Computed values

[HSE06 on r²SCAN geometries] low-density amorphous InGaZnO4 (4.75 g/cm³), O atom (bonded to 2 Ga and 1 Zn; 2.82 Å from the defect) at an O vacancy (charge 0; the missing O was bonded to 1 In and 2 Zn; nearest metals In at 2.0 Å, Zn at 2.2 Å, Zn at 2.6 Å, Ga at 3.1 Å and Ga at 3.3 Å) (remark: such values missed their lab check; a learned potential made the glass; includes a lasting rearrangement of the glass): ¹⁷O quadrupolar coupling constant C_Q = 4.56 MHz